{"formula": "C20H15FN2O2", "sg": "P-1", "xc": "r2SCAN+rVV10 shifted to the HSE06 gap", "refractive index at 589 nm (at 22° from b)": 1.53, "refractive index at 589 nm (at 10° from a)": 2.01, "refractive index at 589 nm (at 24° from c)": 2.13}
{"formula": "Sr3MgGeN4", "sg": "Pnna", "xc": "r2SCAN shifted to the HSE06 gap", "refractive index at 589 nm (along a)": 2.37, "refractive index at 589 nm (along b)": 2.38, "refractive index at 589 nm (along c)": 2.35}
{"formula": "Ba2CaAg2CuF14", "sg": "C2/c", "xc": "r2SCAN shifted to the HSE06 gap", "refractive index at 589 nm (at 38° from c)": 1.83, "refractive index at 589 nm (at 25° from b)": 2.01, "refractive index at 589 nm (at 36° from a)": 1.97}
{"formula": "La2ZnPtO6", "sg": "C2/m", "xc": "r2SCAN shifted to the HSE06 gap", "refractive index at 589 nm (along b)": 2.35, "refractive index at 589 nm (at 55° from a)": 2.36, "refractive index at 589 nm (at 20° from c)": 2.42}
{"formula": "K4PtP2S8", "sg": "P-1", "xc": "r2SCAN+rVV10 shifted to the HSE06 gap", "refractive index at 589 nm (at 38° from a)": 2.05, "refractive index at 589 nm (at 47° from b)": 2.07, "refractive index at 589 nm (at 40° from c)": 2.30}
{"formula": "Sc2Ti2O5Se2", "sg": "I4/mmm", "xc": "r2SCAN shifted to the HSE06 gap", "refractive index at 589 nm (across c)": 2.91, "refractive index at 589 nm (along c)": 2.84}
{"formula": "Tl2TeOF4", "sg": "Cmcm", "xc": "r2SCAN+rVV10 shifted to the HSE06 gap", "refractive index at 589 nm (along a)": 1.96, "refractive index at 589 nm (along b)": 1.96, "refractive index at 589 nm (along c)": 1.99}
{"formula": "Rb3Mg2I2Br5", "sg": "I4/mmm", "xc": "r2SCAN shifted to the HSE06 gap + spin-orbit coupling", "refractive index at 589 nm (across c)": 1.83, "refractive index at 589 nm (along c)": 1.86}